At the DFT-r2SCAN level, As substituting for Si (site 3 of 3) in 5H-CaAlSi (space group P-6m2) (1 in 20) shows an a-axis length of 4.188 Å, a lattice constant c of 21.93 Å, an average distance from the dopant site to its 3 nearest neighbors of 2.532 Å and a ΔV_atom/V_atom of -0.054 %. According to PET-OMat-S (machine-learned potential), neutral Vac(S) (site 1 of 6) in BaBS₃ (space group P1) (supercell size: 30 atoms, reference: pure elements) has a formation enthalpy of 1.99 eV. At the HISS level, a nanosheet of GeSSe (space group Pmm2) (2 ML) shows a computed band gap Eg of 1.46 eV. At the DFT-r2SCAN level, cesium iron fluoride (Cs₂FeF₄) (space group I4/mmm) shows a largest local spin magnetic moment μ_spin of 3.530 μB. At the r2SCAN+rVV10 level, Sb(Se) (site 1 of 2) in Pb₇S₂Se₃Te₂ (space group P1̄) (on 1 of 6 sublattice sites) shows an energy of substitution of 1.97 eV. According to WC, a sheet of Nb2MoS6 has a density of states N(E) averaged over approximately EF ± 0.4 eV of 0.612 states/eV per atom. At the rMS-RPBEl level, the (110) surface of MnFe2CoPt2 (space group P4mm) (5.6 Å film) shows a density of states N(E) averaged over approximately EF ± 0.2 eV of 0.922 states/eV per atom, a spin polarization near the Fermi level of -39.30 % and a largest local spin magnetic moment μ_spin of 3.830 μB. According to MACE-MPA-0 (machine-learned potential), Ag9AuSn4 (space group P1) (middle pair) has an E(pair) − E(isolated defects) of 0.000 eV.